With GGA-PBEsol, we obtain for the band of the O-H stretch of hydrogen-bonded OH bonded to Si (the higher in wavenumber of 2 such; one mode per cell) at the reacting site after the step Ru(chd)(CO)3 → Ru(chd)(CO)2* + CO (chd = 1,3-cyclohexadiene) on α-cristobalite SiO$_2$(101) with a single-silanol density of 4.9 nm⁻² (computational cell 1.6 nm² in area) (remark: such values missed their lab check in r2SCAN+rVV10; the product may have lower forms) a harmonic wavenumber of 3596 cm-1.